Fr3BeCl5 (space group I4/mcm, #140) was studied in r2SCAN+rVV10, where its average Bader charge of Fr equals 0.88 e, its average Bader charge of Be equals 1.72 e and its average Bader charge of Cl equals -0.87 e.
Within DFT (r2SCAN), CsAc(SeO4)2 (space group P-3, #147) is found to have an average Bader charge of Cs of 0.92 e, an average Bader charge of Ac of 2.46 e, an average Bader charge of Se of 2.99 e and an average Bader charge of O of -1.17 e.
AgTeO4 (space group C2/c, #15) was studied in DFT (r2SCAN), where its average Bader charge of Ag equals 1.12 e, its average Bader charge of Te equals 3.35 e and its average Bader charge of O equals -1.12 e.
Within r2SCAN+rVV10, RbZnNpTe3 (space group Cmcm, #63) is found to have an average Bader charge of Rb of 0.80 e, an average Bader charge of Zn of 0.52 e, an average Bader charge of Np of 1.66 e and an average Bader charge of Te of -0.99 e.
Sm2CoGa8 (space group P4/mmm, #123) was studied in DFT (r2SCAN), where its average Bader charge of Sm equals 1.28 e, its average Bader charge of Co equals -0.54 e and its average Bader charge of Ga equals -0.25 e.
Within DFT (r2SCAN), Ta5Ru6Al (space group Immm) is found to have an average Bader charge of Ta of 1.22 e, an average Bader charge of Ru of -1.33 e and an average Bader charge of Al of 1.88 e.
Within r2SCAN+U, Li4CrW3O12 (space group P1) is found to have an average Bader charge of Li of 0.91 e, an average Bader charge of Cr of 1.94 e, an average Bader charge of W of 3.12 e and an average Bader charge of O of -1.24 e.
LaPt3P (space group P4mm, #99) was studied in DFT (r2SCAN), where its average Bader charge of La equals 1.72 e, its average Bader charge of Pt equals -0.58 e and its average Bader charge of P equals 0.03 e.
Within r2SCAN+rVV10, Cs3VO3S (space group P2_1/m, #11) is found to have an average Bader charge of Cs of 0.84 e, an average Bader charge of V of 2.09 e, an average Bader charge of O of -1.13 e and an average Bader charge of S of -1.21 e.
LaNiRhGaAs (space group P4/nmm, #129) was studied in DFT (r2SCAN), where its average Bader charge of La equals 1.58 e, its average Bader charge of Ni equals -0.09 e, its average Bader charge of Rh equals -1.04 e, its average Bader charge of Ga equals 0.27 e and its average Bader charge of As equals -0.73 e.
Within r2SCAN+U, NbV5(PO4)6 (space group P1, #1) is found to have an average Bader charge of Nb of 2.95 e, an average Bader charge of V of 1.90 e, an average Bader charge of P of 3.90 e and an average Bader charge of O of -1.49 e.
Within r2SCAN+rVV10, Eu3CdO (space group Pm-3m, #221) is found to have an average Bader charge of Eu of 1.08 e, an average Bader charge of Cd of -1.75 e and an average Bader charge of O of -1.48 e.
SrAu3Al3 (space group P2_1/m, #11) was studied in DFT (r2SCAN), where its average Bader charge of Sr equals 1.45 e, its average Bader charge of Au equals -2.09 e and its average Bader charge of Al equals 1.60 e.
Within DFT (r2SCAN), CaCu4Ga (space group P-6m2, #187) is found to have an average Bader charge of Ca of 1.39 e, an average Bader charge of Cu of -0.30 e and an average Bader charge of Ga of -0.18 e.
Within DFT (r2SCAN), Ta2V3Mo (space group R-3m) is found to have an average Bader charge of Ta of 0.44 e, an average Bader charge of V of 0.17 e and an average Bader charge of Mo of -1.38 e.
Within DFT (r2SCAN), Y7Pd2Pt2 (space group Imm2, #44) is found to have an average Bader charge of Y of 1.44 e, an average Bader charge of Pd of -2.24 e and an average Bader charge of Pt of -2.81 e.
Within r2SCAN+rVV10, YCuTe2 (space group P-421m) is found to have an average Bader charge of Y of 1.84 e, an average Bader charge of Cu of 0.24 e and an average Bader charge of Te of -1.04 e.
CsRb2Bi (space group Fm-3m) was studied in r2SCAN+rVV10, where its average Bader charge of Cs equals 0.63 e, its average Bader charge of Rb equals 0.66 e and its average Bader charge of Bi equals -1.95 e.
Within r2SCAN+U, CsGeVF6 (space group P1, #1) is found to have an average Bader charge of Cs of 0.95 e, an average Bader charge of Ge of 1.52 e, an average Bader charge of V of 2.08 e and an average Bader charge of F of -0.76 e.
wurtz-stannite Li2CdSnS4 was studied in DFT (r2SCAN), where its average Bader charge of Li equals 0.89 e, its average Bader charge of Cd equals 0.95 e, its average Bader charge of Sn equals 1.63 e and its average Bader charge of S equals -1.09 e.
Within DFT (r2SCAN), Fe2NiPd (space group I4/mmm, #139) is found to have an average Bader charge of Fe of 0.44 e, an average Bader charge of Ni of -0.16 e and an average Bader charge of Pd of -0.73 e.
ScAu8Ga2 (space group P-1, #2) was studied in DFT (r2SCAN), where its average Bader charge of Sc equals 1.72 e, its average Bader charge of Au equals -0.38 e and its average Bader charge of Ga equals 0.68 e.
Within DFT (r2SCAN), Y2(CO3)3 (space group I2_13, #199) is found to have an average Bader charge of Y of 2.35 e, an average Bader charge of C of 2.39 e and an average Bader charge of O of -1.32 e.
Within DFT (r2SCAN), Ce6ZnSi2S14 (space group P3) is found to have an average Bader charge of Ce of 1.92 e, an average Bader charge of Zn of 0.97 e, an average Bader charge of Si of 2.71 e and an average Bader charge of S of -1.28 e.